When sodium at the gallium position (NaGa) in gallium mononitride (charge +1, spin 3/2, about C3v symmetry, nucleus: Ga with 4 N at 1.92 to 1.96 Å, 1.96 Å from the atom with the most spin, mean of 3 alike) is calculated with HSE (remark: the isotropic part lacks core polarization), the ⁶⁹Ga isotropic hyperfine coupling is -31.1 MHz and the anisotropic part (A∥ − a_iso)/2 of the ⁶⁹Ga hyperfine interaction is 0.93 MHz.
When the nitrogen-aluminum pair (NO–AlGa) in indium gallium zinc oxide (P2/m) (Ga and Zn ordered in rows, charge +2, spin 1/2, on the O site with 2 Ga and 2 Zn at a mean 1.99 Å, about Cs symmetry, nucleus: Ga with 5 O at 1.87 to 2.17 Å, 4.23 Å from the atom with the most spin, mean of 2 alike) is calculated with DD-PBE0 on HSE06 geometries (remark: the isotropic part lacks core polarization), the ⁶⁹Ga isotropic hyperfine coupling is -2.30 MHz and the anisotropic part (A∥ − a_iso)/2 of the ⁶⁹Ga hyperfine interaction is 0.20 MHz.
We ran HSE on manganese at the gallium position (MnGa) in β-gallium sesquioxide (C2/m) (charge 0, spin 2, on the Ga site with 6 O at a mean 2.00 Å, about C1 symmetry, nucleus: Ga with 4 O at 1.83 to 1.87 Å, 3.28 Å from the atom with the most spin, mean of 2 alike) (remark: the isotropic part lacks core polarization) and found that its ⁶⁹Ga isotropic hyperfine coupling is 6.57 MHz and its anisotropic part (A∥ − a_iso)/2 of the ⁶⁹Ga hyperfine interaction is 0.71 MHz.